## InCuNi (space group F-43m)
optB88-vdW results
E_form: 0.22 eV/atom

## ZnHgMg2Se4 (space group P-4m2)
WC results
E_form: -0.80 eV/atom

## Rh3Al (space group Pm-3m)
vdW-DF2 results
E_form: -0.46 eV/atom

## Ga2SeSTe (space group Cc)
WC results
remark: doubtful: it includes the strain energy of another functional's geometry
E_form: -0.52 eV/atom

## Ni4Pd3Co (space group P4/mmm)
MACE-MPA-0 (machine-learned potential) results
E_form: 0.03 eV/atom

## CdCaNaP (space group F-43m)
r2SCAN meta-GGA results
E_form: -0.48 eV/atom

## VZrHf2N4 (space group Pmmm)
r2SCAN meta-GGA results
E_form: -1.82 eV/atom

## BeBaGeO4 (space group Cm)
MACE-MPA-0 (machine-learned potential) results
E_form: -2.56 eV/atom